First-principles data

At the r2SCAN level, an O atom (bonded to 2 In and 2 Zn; 3.41 Å from the defect) at interstitial H (charge -1; as a hydroxyl; nearest metals Zn at 2.3 Å, Ga at 2.4 Å, Zn at 2.6 Å, Ga at 2.7 Å and Zn at 2.7 Å) in amorphous InGaZnO4 (remark: such values missed their lab check; a learned potential made the glass; the structure isn't a minimum in HSE06; it may ionize in a larger cell; metals trap two of the electrons, and in HSE06 such forms are almost never as stable as charge +1; includes a lasting rearrangement of the glass) shows a NQCC C_Q for ¹⁷O of 1.75 MHz and an EFG asymmetry parameter η of 0.44.